Computed values

r²SCAN+rVV10 run on initially bare WO3(001) (monoclinic phase) + 0.9 HBr/nm² adsorbed, periodic surface cell, 1.08 nm² in area finished: pre-modification mean Bader charge of surface W that becomes bonded to 1 added Br = 3.13 e, final-state mean Bader charge of surface tungsten bonded to 1 added Br = 3.10 e, average initial length of the W–O back bonds left unbroken by the modification, for surface W atoms that bond to 1 added Br = 1.851 Å, average backbond length to O after the modification for surface W bound to 1 of the added Br (intact backbonds only) = 1.879 Å
r²SCAN+rVV10 run on initially bare α-Al2O3(1-102), after adsorbing 4.1 HF per nm², 1.22 nm² cell finished: pre-modification mean Bader charge of surface O that becomes bonded to 1 added H = -1.70 e, final-state mean Bader charge of surface oxygen bonded to 1 added H = -1.54 e, average initial length of the O–Al back bonds left unbroken by the modification, for surface O atoms that bond to 1 added H = 1.845 Å, average backbond length to Al after the modification for surface O bound to 1 of the added H (intact backbonds only) = 1.975 Å
r²SCAN+rVV10 run on Pd(111) surface carrying 3.8 adsorbed bromine atoms per nm², with no termination before adsorption, periodic surface cell, 0.79 nm² in area (remark: its electronic state is in doubt; r2SCAN+rVV10's magnetism here may be an artefact) finished: pre-modification mean Bader charge of surface Pd that becomes bonded to 1 added Br = -0.04 e, final-state mean Bader charge of surface palladium bonded to 1 added Br = 0.07 e, average backbond length to Pd before the modification for surface Pd bound to 1 of the added Br (intact backbonds only) = 2.754 Å, final mean length of surviving Pd–Pd back bonds at surface Pd coordinated by 1 added Br = 2.753 Å
r²SCAN+rVV10 run on Si0.5Ge0.5(100) with the buckled-dimer p(2×2) reconstruction, originally bare, with an adsorbed H density of 3.3 atoms nm⁻², periodic surface cell, 1.23 nm² in area (remark: one random arrangement of the alloy) finished: pre-modification mean Bader charge of surface Si that becomes bonded to 1 added H = 0.03 e, final-state mean Bader charge of surface silicon bonded to 1 added H = 0.85 e, mean bond length before surface modification of the Si–Ge and Si–Si backbonds that stay unbroken (surface Si that binds 1 of the added H atoms) = 2.381 Å, post-modification mean length of intact back-bonds to Ge and Si at surface Si sites with 1 added H = 2.400 Å
r²SCAN+rVV10 run on initially bare tetragonal SrTiO3(001), SrO-ended, after replacing 0.8 O per nm² by 2 F each, 1.21 nm² cell finished: pre-modification mean Bader charge of surface Sr that becomes bonded to 1 added F = 1.61 e, final-state mean Bader charge of surface strontium bonded to 1 added F = 1.64 e, average initial length of the Sr–O back bonds left unbroken by the modification, for surface Sr atoms that bond to 1 added F = 2.667 Å, average backbond length to O after the modification for surface Sr bound to 1 of the added F (intact backbonds only) = 2.702 Å